First-principles data

According to DFT-r2SCAN, the (111) surface of RuSe2 (Pa-3) (ending in 3 Se over Se, from the bulk band edges) has an ionization energy of 6.1 eV.

According to DFT-r2SCAN, the (0 0 1) face of monoclinic TaLaBa2O6 (P21/c, No. 14) (O termination above 2 Ba, from the bulk band edges) has an ionization energy of 4.0 eV.

According to DFT-HSE06, the (1 0 1) face of tetragonal PdK2RbF5 (P4/mbm, No. 127) (F (out of RbPdF) termination above F, K, K and F, from the bulk band edges) has an ionization energy of 7.6 eV.

According to r2SCAN+rVV10, the (1 0 1) face of orthorhombic SnCd2As4 (Pnma, No. 62) (Cd2As termination above As, from the bulk band edges) has an ionization energy of 4.6 eV.

At the DFT-HSE06 level, the (10-10) surface of Nd3CuSnS7 (P63) (ending in S over S and Nd, from the bulk band edges) (remark: 4f levels left out) shows an ionization energy of 6.1 eV.

According to DFT-r2SCAN, the (1 0 0) face of orthorhombic TiCa2O4 (Pnma, No. 62) (Ca termination above 2 O, from the bulk band edges) has an ionization energy of 4.7 eV.

At the DFT-HSE06 level, the (1 1 1) face of cubic Ag7PS6 (P213, No. 198) (S (out of Ag3S) termination above 3 Ag and Ag, from the bulk band edges) shows an ionization energy of 6.0 eV.

According to DFT-r2SCAN, the (1 0 -1) face of monoclinic Ca3Si2As4 (P21/c, No. 14) (Si termination above SiAs, from the bulk band edges) has an ionization energy of 4.3 eV.

According to r2SCAN+U, the (0 0 1) face of double perovskite CrMn2SbO6 (2 O termination above CrSb, from the bulk band edges) has an ionization energy of 5.7 eV.

At the r2SCAN+rVV10 level, the (1 0 0) face of monoclinic antimony pentafluoride (SbF5) (C2/c, No. 15) (F termination above F and SbF, from the bulk band edges) shows an ionization energy of 11.0 eV.

According to DFT-HSE06, the (110) surface of BeZnSi2P4 (I-4) (ending in BeSiP2 over ZnSiP2, from the bulk band edges) has an ionization energy of 6.1 eV.

According to DFT-HSE06, the (001) surface of AgPtAsS2 (Cmc21) (ending in S over S and AgPt, from the bulk band edges) has an ionization energy of 6.1 eV.

At the DFT-HSE06 level, the (1 1 0) face of orthorhombic BeZnTe2 (Pmn21, No. 31) (BeZnTe2 termination above BeZnTe2, from the bulk band edges) shows an ionization energy of 5.4 eV.

According to r2SCAN+rVV10, the (100) surface of HgCdS2 (Pmn21) (ending in HgCdS2 over HgCdS2, from the bulk band edges) has an ionization energy of 5.8 eV.

According to DFT-HSE06, the (1 0 0) face of monoclinic MoGdO4Cl (C2/m, No. 12) (O termination above Cl and Mo, from the bulk band edges) has an ionization energy of 9.7 eV.

According to DFT-HSE06, the (0 0 1) face of beta-stannous fluoride (F termination above Sn, from the bulk band edges) has an ionization energy of 6.2 eV.

According to r2SCAN+rVV10, the (100) surface of AgIn2AsS2 (I-4m2) (ending in AgIn2AsS2 over AgIn2AsS2, from the bulk band edges) has an ionization energy of 5.4 eV.

According to DFT-HSE06, the (1 1 0) face of tetragonal BiTl3Cl6 (P42/m, No. 84) (a half-occupied layer of Tl termination above Cl, from the bulk band edges) has an ionization energy of 6.4 eV.

At the DFT-HSE06 level, the (10-10) face of trigonal PdRb2C2 (P-3m1, No. 164) (Rb termination above PdC2, from the bulk band edges) shows an ionization energy of 2.6 eV.

At the r2SCAN+rVV10 level, the (001) surface of C4H16I4N2O2Pb (P21/c) (ending in I (out of HI) over H, H (out of HI) and H, from the bulk band edges) shows an ionization energy of 5.8 eV.

At the DFT-r2SCAN level, the (0 1 1) face of orthorhombic ZrCu2F8 (I222, No. 23) (F termination above CuF, from the bulk band edges) shows an ionization energy of 9.6 eV.

At the DFT-HSE06 level, the (100) surface of CoGa2F9 (C2/m) (ending in half a plane of F over Ga, from the bulk band edges) shows an ionization energy of 11.7 eV.

At the DFT-r2SCAN level, the (103) surface of Sr3V2H2O5 (Immm) (ending in H over O, Sr and VO, from the bulk band edges) shows an ionization energy of 3.2 eV.

At the DFT-HSE06 level, the (10-10) face of trigonal Nb6Mn3O11 (P-3m1, No. 164) (a half-occupied layer of O termination above MnO, from the bulk band edges) shows an ionization energy of 4.4 eV.

According to DFT-r2SCAN, the (1 0 0) face of triclinic Bi4O7 (P-1, No. 2) (a half-occupied layer of Bi2O2 termination above BiO2, from the bulk band edges) has an ionization energy of 5.0 eV.

According to DFT-HSE06, the (1 0 0) face of cubic ordered Ga0.25Al0.75As (P-43m, No. 215) (Al (out of GaAl) termination above 2 As, from the bulk band edges) has an ionization energy of 5.6 eV.

According to DFT-r2SCAN, the (101) surface of MgMn2Se3 (Immm) (ending in MnSe over MgSe, from the bulk band edges) has an ionization energy of 4.9 eV.

According to DFT-r2SCAN, the (10-10) surface of SrCu2GeS4 (P3221) (ending in S over Ge, from the bulk band edges) has an ionization energy of 4.9 eV.

At the DFT-r2SCAN level, the (221) surface of Cu2O (Pn-3m) (ending in half a plane of Cu over O, from the bulk band edges) shows an ionization energy of 4.9 eV. Experiment gives Cu2O (Pn-3m) an ionisation energy of 5.15 eV (photoemission threshold).

According to DFT-HSE06, the (1 0 1) face of orthorhombic potassium cadmium trichloride (KCdCl3) (Pnma, No. 62) (Cl termination above K, from the bulk band edges) has an ionization energy of 8.1 eV.

At the r2SCAN+rVV10 level, the (11-1) surface of Cu2CdGeTe2Se2 (C2) (ending in CuSe over CuTe, from the bulk band edges) shows an ionization energy of 5.4 eV.

At the DFT-HSE06 level, the (1 0 0) face of cesium silver antimony chloride double perovskite (Fm-3m, No. 225) (a half-occupied layer of Cs2Cl2 termination above AgSbCl4, from the bulk band edges) shows an ionization energy of 4.4 eV.